Calculated properties

LDA on PBEsol geometries gives cobalt atoms randomly occupying silicon lattice sites in cobalt monosilicide (CoSi) in P2_13 (starting from ferromagnetic order, with defects on 24% of silicon positions, or 12.0 out of 100 sites in the crystal) a mean absolute local magnetic moment of 0.27 μ_B and a largest absolute magnetic moment on any atom of 1.48 μ_B.